Q: What does PBEsol give for Ga<sub>2</sub>Mg<sub>3</sub>O<sub>6</sub> (space group No. 160)?
A: The formation energy is -2.30 eV/atom.